Computed values

Compound  Symmetry  Case  Functional  Result
SrZn2F6  C2/m  +2.4% biaxial strain in the (001) plane  DD-r2SCANH  calculated smallest direct gap 10.90 eV
OsBeGe  No. 107  -  PET-OMat-S (machine-learned potential)  enthalpy of formation -0.18 eV atom⁻¹
AlAuPd₂  No. 123  -  HSE03  density of states within about 0.2 eV of the Fermi energy 0.269 states/eV per atom; mean magnitude of the group velocity on the Fermi surface 9.682 10⁵ m/s
ordered Ta₀.₅Nb₁.₅CSb  No. 156  -  r²SCAN  lowest Γ-point phonon frequency excluding acoustic modes (imaginary reported as negative) 78.24 cm^-1